monoclinic hafnium oxide (space group #14), tungsten–silicon defect pair (W_Hf–Si_Hf), net spin moment: 2 μB for charge 0, 1 μB for charge -1, metastable defect configuration for charge 0 / DD-r2SCAN (remark: may be a broken-symmetry spin state) / transition level above valence band (0/-1) 4.05 eV / transition level below conduction band (0/-1) 2.53 eV
alpha-cristobalite SiO2 (101) surface carrying 4.9 × 10¹⁴ single silanols/cm², band of the Hf-O stretch of OH bonded to Hf (mixed with the bend of OH bonded to Hf; the 2nd highest in wavenumber of 3 such; one mode per cell) at the reacting site before the step Hf-O-H* + SiH(NMe2)3 → Hf-O-SiH(NMe2)2* + HNMe2 (earlier: HfCl4 binds at O-H and loses Cl as HCl, then H2O replaces the grafted group's Cl with OH, releasing HCl (three times)), computational cell 1.6 nm² in area / GGA-PBEsol (remark: not checked against measurements; less sure, as it couples to atoms that were held) / infrared intensity (per cell, field normal to the surface) 1.7 km/mol
shorted capacitor of wurtzite Al0.67Sc0.33N (0001) on Al(111) and under Ru(0001), 8 cation planes thick, ordered alloy with zigzag chains of the rarer cation, fcc Al and hcp Ru strained to fit the film, abrupt single-domain model, polarized toward the top interface / LDA on r2SCAN+rVV10 geometries (remark: not checked against measurements; an electrode reconstructed) / out-of-plane electric field in the film (negative if it opposes the polarization) 4.0 MV/cm
a-InGaZnO4:H_i, mean of the samples / DD-PBE0 + transition-state theory with r2SCAN prefactors (remark: a learned potential made the glass; the activation energy is too high, to judge by measurements) / log10 of the defect's diffusivity in cm²/s (at 100 °C, Fermi level at the conduction band minimum, with trapping at charge -1) -19.1 / log10 of the defect's diffusivity in cm²/s (at 200 °C, Fermi level at the conduction band minimum, with trapping at charge -1) -15.4
tetragonal Al3Ru2 (space group #139), vacancy-mediated migration of zinc, on the Al sublattice, in a pair with one Al vacancy / PBEsol on r2SCAN geometries (remark: the same calculation in r2SCAN missed its lab check; an upper bound) / activation energy of diffusion at a fixed vacancy concentration 0.83 eV
ordered Hf0.5Zr0.5O2 (space group #7), sulfur at the oxygen position (S_O), 2Hf+1Zr-coordinated O site (mean 2.11 Å), net spin polarization 1 μB in the +1 charge state and 0 μB in the 0 charge state / DD-r2SCAN (remark: one charge is never the lowest (negative U); the host also self-traps holes; such values missed their lab check) / vertical emission energy if radiative (hole capture at charge 0) 0.94 eV / vertical photoionization energy (hole release from charge +1) 2.90 eV
Ga2O3 (amorphous), O atom (bonded to 3 Ga; 3.20 Å from the defect) at interstitial H (charge -1; as H on metal; nearest metals Ga at 1.5 Å, Ga at 2.5 Å, Ga at 2.8 Å, Ga at 3.0 Å and Ga at 3.2 Å) / r²SCAN (remark: not checked against measurements; a learned potential made the glass; usually not the lowest form at this charge; includes a lasting rearrangement of the glass; without the cell's charged background, about 0.2 eV higher per unit of positive charge; with the core hole its sign may differ) / initial-state O 1s binding-energy shift (relative to its element's mean in the defect-free film) 0.30 eV / initial-state O 1s binding-energy shift (relative to the same atom without the defect) -0.01 eV
cubic molybdenum (space group #229), cleavage along a (100) plane doped with Sc at Mo sites, Γ_Sc = 2.52 nm⁻² (1 per 4 primitive 2D cells), cell charge q = 0, cleaved between atomic planes spaced by 1.58 Å / r2SCAN+rVV10 on r2SCAN geometries (remark: the same calculation in r2SCAN missed its lab check; r2SCAN probably overstates the clean faces' magnetism) / change in the relaxed work of separation per Sc atom (its segregation energy from the crystal to the new surface, negative if it embrittles) -1.67 eV / relative change in the relaxed work of separation (from the pure crystal's) -9.0 %
Ge–O bond cleavage in Ge(OH)3-OH by H2O in the aqueous phase, model with 3 extra explicit waters, reacting associatively in pure water / ωB97M-V/SMD//B3LYP-D4 (remark: this method missed its lab check) / electronic energy of the reactant complex relative to the separated reactants -41.6 kJ/mol / electronic energy of the first transition state relative to the separated reactants (Ge-O forms) -22.4 kJ/mol / electronic energy of the first intermediate relative to the separated reactants (adduct) -27.2 kJ/mol / electronic energy of the second transition state relative to the separated reactants (2 H transfers) 5.5 kJ/mol / electronic energy of the second intermediate relative to the separated reactants (adduct) -0.5 kJ/mol / electronic energy of the third transition state relative to the separated reactants (2 H transfers) 5.4 kJ/mol
a-In-Ga-O (cation ratio In:Ga = 2:1), O atom (bonded to 3 In and 1 Ga; 2.75 Å from the defect) at an O vacancy (charge 0; the missing O was bonded to 1 In and 2 Ga; nearest metals In at 1.8 Å, Ga at 1.8 Å, Ga at 2.7 Å, Ga at 3.0 Å and In at 3.6 Å) / r²SCAN (remark: not checked against measurements; a learned potential made the glass; the structure isn't a minimum in HSE06; it may ionize in a larger cell; with the core hole its sign may differ) / initial-state O 1s binding-energy shift (relative to its element's mean in the defect-free film) 0.25 eV / initial-state O 1s binding-energy shift (relative to the same atom without the defect) -0.07 eV
isolated Zr adatom at a close-packed step edge of Nb(110) / transition-state theory on r2SCAN+rVV10 with PBEsol's prefactor (remark: this method missed its lab check on barriers; the slab's magnetism may be an artefact) / rate per path of descending the step by a hop (25 °C) 1.6e-10 s⁻¹ / rate per path of descending the step by a hop (100 °C) 4.5e-06 s⁻¹ / rate per path of descending the step by a hop (250 °C) 0.52 s⁻¹ / rate per path of descending the step by a hop (400 °C) 340 s⁻¹
Sn atom occupying an W site in amorphous W36Si14N50, arithmetic mean over sites / PBEsol on r2SCAN geometries (remark: not checked against measurements; a learned potential made the glass; the glass settled further at some sites) / substitution energy (against bulk Sn and bulk W) 1.58 eV
surface step Ru(acac)3* → Ru(CH3C(O)CHC(CH2)O)(acac)2* + H* on a slab of Ru(10-15) carrying 10.6 preadsorbed B atoms per nm², 1.69 nm² cell, acac: acetylacetonate / RPBE//rev-vdW-DF2 (remark: the surface itself rearranges; the search may have missed a lower arrangement of the layer) / energy of the transition state relative to the gas-phase reactant 0.28 eV
H_O-doped Zn2SnO4 (P4122) at 6.25% site fraction, 3.1×10²¹ H/cm³, periodic neutral doping, mixed 3 Zn / 1 Sn neighbour shell, cell fixed at the r2SCAN lattice of the undoped host, site symmetry 1, no SOC / HSE06 on r2SCAN geometries (remark: not checked against measurements) / calculated band gap of the undoped host 3.228 eV
TS2 (aqueous Si–O cleavage by OH⁻, Si(OSiH3)(OH)2-OSiH3 cluster model of SiO2), 1 further explicit water, etchant at 1 mol/L, associative path; at this point: Si-O breaks / ωB97M-V/SMD//B3LYP-D4 / Si-O Wiberg bond order (bond to the leaving group) 0.24 / intrinsic atomic orbital charge on the central Si 1.88 e / intrinsic atomic orbital charge on the leaving O -1.06 e
oxygen interstitial (O_i) in amorphous In-Ga oxide with In:Ga = 1:2, site whose q = 0 relaxed structure is a peroxide, Ga–O distances 1.91 and 1.94 Å to one O and 1.99 and 2.03 Å to its partner, n-type limit with EF at the CBM, ½O2 reservoir / HSE (remark: a learned potential made the glass; not checked against measurements, and a related check on crystals missed; one site in one model; includes a lasting rearrangement of the glass) / formation energy (charge -2) -1.16 eV